Ni5Ge (Cmmm, no. 65) | PBEsol | lowest zone-centre optic mode frequency (negative when imaginary) 165.5 cm^-1
BiFeB2O6 (R-3) | PET-OMat-S (machine-learned potential) (remark: not the ground state) | lowest zone-centre optic mode frequency (negative when imaginary) 112.8 cm^-1
CoNiAgCu (Pmm2, no. 25) | HSE06 | lowest zone-centre optic mode frequency (negative when imaginary) 25.49 cm^-1
YCd2PO6 (R-3, no. 148) | HSE06 | lowest zone-centre optic mode frequency (negative when imaginary) 62.54 cm^-1